Computed values

At the r²SCAN on HSE06 geometries level, Al on Hf's site in HfO2 (Pca21) (charge +1, spin 1, about C1 symmetry, nucleus: O with 1 Al at 1.95 Å and 2 Hf at 2.05 to 2.20 Å, 2.42 Å from the atom with the most spin) (remark: a lower, rearranged state exists; the electron may be partly the host's own; in a test radical the isotropic part was over 25% off the all-electron value) shows an isotropic hyperfine interaction with the oxygen-17 nucleus of -19.0 MHz and an anisotropic ¹⁷O hyperfine coupling constant b (A∥ = a + 2b) of -11.6 MHz.
At the r²SCAN on HSE06 geometries level, the (Hᵢ + F_O) complex in α-quartz silica (charge +1, spin 1/2, about C1 symmetry, nucleus: O with 2 Si at 1.61 to 1.62 Å, 2.32 Å from the atom with the most spin) (remark: this charge is never the stable one; in a test radical the isotropic part was over 25% off the all-electron value) shows an isotropic hyperfine interaction with the oxygen-17 nucleus of -16.9 MHz and an anisotropic ¹⁷O hyperfine coupling constant b (A∥ = a + 2b) of -4.97 MHz.